Simulation summary

Cs2LiMnH6 (P-3m1) was studied in GGA-PBEsol, where its K_0 equals 18 GPa.
Within rVV10, AsPTe3 (C2/m) is found to have a K_0 of 39 GPa.
Y2SnC (P6_3/mmc) was studied in r²SCAN, where its K_0 equals 84 GPa.
AlInN2 (P3m1) was studied in r²SCAN, where its K_0 equals 169 GPa.
Zr6AgZn (Pm-3) was studied in PET-OMat-S (machine-learned potential), where its K_0 equals 95 GPa.
Within SevenNet-l3i5 (machine-learned potential), Sr3Cu2Zn2As4 (P-3m1) is found to have a K_0 of 52 GPa.
Within GGA-PBEsol, Nb8Ni3Au (C2/m) is found to have a K_0 of 197 GPa.
SnO2 (I-42d) was studied in GGA-PBEsol, where its K_0 equals 12 GPa. In the lab, SnO2 (P42/mnm) shows a bulk modulus of 203 GPa (polycrystal, 293 K, adiabatic).